Calculated properties

At the r²SCAN+rVV10 with HSE06 band edges level, a Fm3̄m KCl(100)/I4̄2m Zr₃GeO₈(001) junction shows a VBO (KCl − Zr₃GeO₈) of 0.23 eV and a CBO (KCl − Zr₃GeO₈) of 1.11 eV. At the r²SCAN+rVV10 level, a F4̄3m GaAs(110)/P4̄m2 InGaAs₂(112) [zincblende (110)] junction, fit 2 (remark: not checked against measurements) shows a VBO (GaAs − InGaAs₂) of -0.11 eV and a CBO (GaAs − InGaAs₂) of 0.58 eV. At the HSE06 + spin-orbit coupling level, the Ga₀.₈₇₅Al₀.₁₂₅N–Ga₀.₈₇₅In₀.₁₂₅N heterointerface on a (101̄0) GaN substrate (remark: this method failed a lab check: barrier for holes) shows a VBO (Ga0.875Al0.125N − Ga0.875In0.125N) of -0.228 eV. At the r²SCAN+rVV10 level, a film of Pa3̄ CuS₂(110) on Cmmm Nb₅B₆(010) shows an ideal work of separation of 3.99 J m⁻², a closest atomic contact across the interface of 2.00 Å and a contact potential of 1.36 eV. At the r²SCAN+rVV10 with HSE06 band edges level, I-42d SiO2(100) on F-43m CdS(110) shows a VBO (SiO₂ − CdS) of -3.08 eV and a CBO (SiO₂ − CdS) of 2.64 eV. According to HSE06 + spin-orbit coupling, the In₀.₆₈₇₅Al₀.₃₁₂₅As₀.₆₈₇₅Sb₀.₃₁₂₅–Al₀.₈₇₅Ga₀.₁₂₅As₀.₁₈₇₅Sb₀.₈₁₂₅ heterointerface on a (001) InAs substrate has a CBO (Al₀.₈₇₅Ga₀.₁₂₅As₀.₁₈₇₅Sb₀.₈₁₂₅ − In₀.₆₈₇₅Al₀.₃₁₂₅As₀.₆₈₇₅Sb₀.₃₁₂₅) of 0.829 eV, a VBO (In₀.₆₈₇₅Al₀.₃₁₂₅As₀.₆₈₇₅Sb₀.₃₁₂₅ − Al₀.₈₇₅Ga₀.₁₂₅As₀.₁₈₇₅Sb₀.₈₁₂₅) of -0.023 eV, a computed energy gap of In₀.₆₈₇₅Al₀.₃₁₂₅As₀.₆₈₇₅Sb₀.₃₁₂₅ of 0.635 eV and a computed energy gap of Al₀.₈₇₅Ga₀.₁₂₅As₀.₁₈₇₅Sb₀.₈₁₂₅ of 1.441 eV. At the r²SCAN+rVV10 level, a film of Fm3̄m Ir(110) on P6₃mc AlN(112̄0) (remark: this method failed a lab check: work of separation) shows an ideal work of separation of 2.83 J m⁻². According to r²SCAN+rVV10 with HSE06 band edges, an I4̄2d CdGeAs₂(100)/Pmc2₁ InGaN₂(100) [wurtzite (11-20)] junction has a VBO (CdGeAs₂ − InGaN₂) of 0.78 eV and a CBO (CdGeAs₂ − InGaN₂) of -0.36 eV. According to r²SCAN+rVV10, rock salt-type ZrN(001) with an Ag(111) overlayer has an ideal work of separation of 1.81 J m⁻², a W_adh (upper limit 2 × metal surface energy) of 1.81 J m⁻², a contact angle of 63 degrees and an equilibrium interface separation d_eq of 2.79 Å. At the r²SCAN+rVV10 level, InSe monolayer contacted by Mg(0001) (remark: the sheet didn't stay whole) shows an energy per unit area to separate the interface into unrelaxed slabs of 1.003 J m⁻², an interfacial separation d_int of 2.728 Å, a contact work function of 3.853 eV and a vacuum level shift on adding the 2D layer of 0.666 eV. At the r²SCAN+rVV10 with HSE06 band edges level, V(110) on Hf-ended SrHfO3(010) (orthorhombic perovskite structure) shows a Schottky barrier to the conduction band of 1.58 eV. At the r2SCAN meta-GGA level, the TaNi₂Ga/F-terminated diamond(111) metal-semiconductor junction shows an areal energy density of the interface of -3.77 J m⁻².